DFT results

1. the gas-phase reaction HfBr(NMe2)3 → HfBr(NMe2)2 + NMe2: ωB97M-V//PBE0-D3(BJ) (remark: not checked against measurements) bond strength as the dissociation enthalpy at T = 298 K 405.2 kJ/mol, Δ_rG (298 K, 1 bar) 344 kJ/mol, Δ_rG (500 K, 1 bar) 301 kJ/mol, Δ_rG (700 K, 1 bar) 259 kJ/mol
2. bare Ru(0001), tetrakis(dimethylamido)hafnium adsorbed on a full inhibitor layer of aniline (bound by aniline → C6H6N* + ½ H2; 1.9 per nm²), 1.57 nm² cell: transition-state theory on optB88-vdW//r2SCAN+rVV10 (remark: not checked against measurements; with estimated vibrations) Arrhenius E_des for intact molecular desorption at 250 °C 1.28 eV, log10(k_des/s⁻¹) for molecular desorption at 150 °C 8.3, log10(k_des/s⁻¹) for molecular desorption at 250 °C 11.2